Relaxed structures from a DFT study of Al on Ga's site next to Li on Ga's site in Ga2O3 (C2/m); on the Ga site with 4 O at a mean 1.84 Å and the Ga site with 6 O at a mean 2.00 Å

They can include metastable forms, forms that only their symmetry keeps from distorting, and reference structures, such as a clean host or a free molecule. Many lattices were held, and may come from another functional. Learned potentials proposed many of the starting structures, and made any amorphous part.

A supercell with the defect (1 Al, 66 Ga, 1 Li and 102 O atoms, net moment 2 μB), relaxed in HSE06:
170
Lattice="-3.3507 -4.5598 -11.2842 -1.3888 -12.1593 5.641 -10.8679 6.0797 -5.6454" pbc="T T T"
Ga -13.532 1.525 -15.274
O -13.079 -4.562 -13.501
O -13.064 -1.525 -13.488
O -13.068 1.525 -13.498
Ga -10.185 -3.047 -12.892
Ga -10.19 0.008 -12.933
O -9.225 -4.567 -12.47
O -9.244 -1.514 -12.464
Ga -13.432 -3.047 -12.354
Ga -13.415 -6.083 -12.341
Ga -13.423 0.009 -12.346
O -5.342 -4.608 -11.661
O -11.545 -0.01 -11.652
O -11.538 -6.026 -11.635
O -11.557 -3.094 -11.632
O -7.348 -3.041 -11.006
O -13.566 -7.59 -10.916
O -7.427 -6.086 -10.917
O -13.555 -4.556 -10.906
Al -11.757 -4.561 -10.307
Ga -11.758 -1.547 -10.262
Ga -11.681 -10.635 -10.235
Ga -11.684 -7.579 -10.234
Ga -5.53 -6.079 -10.248
Ga -5.592 -3.038 -10.226
Ga -11.683 1.509 -10.241
O -9.832 -4.576 -10.047
O -9.766 -1.52 -10.027
O -9.771 -7.589 -9.92
O -3.624 -6.09 -9.912
O -9.767 1.506 -9.911
Ga -8.789 -9.115 -9.627
Ga -8.751 -6.083 -9.638
Li -8.623 -3.058 -9.636
Ga -8.729 0.013 -9.623
O -12.005 -12.166 -9.068
O -12.02 -9.106 -9.082
O -5.891 -7.601 -9.087
O -11.979 -5.999 -9.124
O -5.869 -4.576 -9.081
O -11.965 -3.109 -9.135
O -5.869 -1.502 -9.078
O -12.009 -0.03 -9.091
O -12.02 3.03 -9.082
O -8.341 -9.117 -7.85
O -8.342 -6.069 -7.87
O -8.329 -0.012 -7.853
O -8.373 -12.182 -7.836
O -8.328 -3.044 -7.825
Ga -5.447 -10.641 -7.315
Ga -11.571 -9.114 -7.306
Ga -5.448 -7.597 -7.311
Ga -11.575 -6.068 -7.331
Ga -5.446 -4.555 -7.305
Ga -11.545 -3.051 -7.344
Ga -5.443 -1.518 -7.301
Ga -11.57 -0.003 -7.307
Ga -11.56 3.035 -7.307
O -10.574 -1.519 -7.08
O -4.442 -12.15 -7.028
O -10.591 -10.636 -7.007
O -4.462 -9.121 -7.019
O -10.592 -7.589 -7.034
O -4.455 -6.081 -7.014
O -10.57 -4.568 -7.042
O -4.45 -3.038 -7.011
O -10.578 1.512 -7.019
O -10.555 4.545 -7.027
Ga -8.637 -13.721 -6.651
Ga -8.673 -10.644 -6.694
Ga -8.68 -7.587 -6.693
Ga -8.645 -4.513 -6.734
Ga -2.543 -3.037 -6.689
Ga -8.643 -1.576 -6.734
Ga -8.667 1.504 -6.681
O -6.736 -13.633 -6.02
O -6.782 -10.631 -6.017
O -12.91 -9.126 -6.007
O -6.787 -7.599 -6.017
O -12.906 -6.082 -6.024
O -6.767 -4.57 -5.991
O -6.764 -1.508 -5.985
O -6.772 1.519 -6
O -8.813 -12.149 -5.278
O -8.841 -9.12 -5.283
O -2.733 -7.612 -5.279
O -8.832 -6.082 -5.295
O -2.707 -4.564 -5.276
O -2.703 -1.52 -5.275
O -8.823 0.008 -5.28
O -8.818 3.028 -5.269
O -8.822 -3.029 -5.236
Ga -6.92 -12.159 -4.608
Ga -6.955 -9.118 -4.604
Ga -13.069 -7.605 -4.603
Ga -6.955 -6.07 -4.606
Ga -6.949 -3.033 -4.585
Ga -6.942 -0.002 -4.596
Ga -6.938 3.034 -4.591
O -5.043 -15.199 -4.282
O -5.016 -12.15 -4.277
O -5.041 -9.122 -4.277
O -11.157 -7.604 -4.277
O -5.041 -6.073 -4.269
O -11.155 -4.564 -4.281
O -5.033 -3.034 -4.262
O -11.158 -1.523 -4.294
O -5.035 0.001 -4.262
O -11.16 1.516 -4.275
Ga -4.056 -13.684 -3.985
Ga -4.043 -10.632 -3.981
Ga -10.175 -9.125 -3.978
Ga -4.075 -7.596 -3.978
Ga -10.164 -6.083 -3.993
Ga -4.051 -4.555 -3.982
Ga -10.172 -3.043 -3.977
Ga -4.044 -1.514 -3.974
Ga -10.17 -0.006 -3.997
Ga -10.165 3.03 -3.981
O -7.282 -10.639 -3.442
O -7.283 -7.597 -3.443
O -7.285 -4.559 -3.43
O -7.266 -1.502 -3.41
O -7.237 1.52 -3.394
O -3.58 -13.678 -2.212
O -3.578 -10.635 -2.213
O -9.708 -9.135 -2.205
O -3.581 -7.597 -2.214
O -9.707 -6.084 -2.214
O -3.59 -4.555 -2.207
O -9.711 -3.038 -2.202
O -3.621 -1.495 -2.193
O -3.611 1.525 -2.247
Ga -6.825 -10.639 -1.668
Ga -6.828 -7.601 -1.667
Ga -6.825 -4.563 -1.661
Ga -6.835 -1.523 -1.64
O -5.835 -12.156 -1.37
O -5.836 -9.119 -1.376
O -5.839 -6.083 -1.371
O -11.95 -4.561 -1.388
O -5.847 -3.039 -1.358
Ga -3.927 -12.158 -1.054
Ga -3.919 -9.118 -1.053
Ga -10.042 -7.607 -1.054
Ga -3.93 -6.076 -1.048
Ga -10.046 -4.564 -1.05
Ga -3.927 -3.028 -1.049
Ga -3.889 0.044 -1.013
O -2.024 -9.118 -0.39
O -8.165 -7.598 -0.363
O -2.041 -6.08 -0.369
O -8.165 -4.55 -0.362
O -2.035 -3.048 -0.371
O -4.084 -10.636 0.348
O -4.091 -7.604 0.36
O -10.213 -6.08 0.364
O -4.095 -4.559 0.361
Ga -2.193 -10.643 1.033
Ga -2.198 -7.604 1.033
Ga -2.206 -4.56 1.043
O -6.425 -9.114 1.372
O -6.42 -6.079 1.37
Ga -5.433 -10.636 1.631
Ga -5.43 -7.599 1.664
O -2.532 -12.163 2.196
O -2.531 -9.123 2.191
O -2.552 -6.086 2.196
Ga -2.06 -12.169 3.968
Ga -2.07 -9.119 3.967
